compound	symmetry	case	functional	result
ordered Hf0.5Zr0.5In0.5Al0.5	P4mm, no. 99	neutral indium antisite on the aluminum site, periodic cell with 32 atoms	HSE	density of states within about 0.4 eV of the Fermi level 0.517 states/eV per atom
ordered Ta0.75Nb0.25S2	R-3m, no. 166	-	r²SCAN	calculated band gap 0.00 eV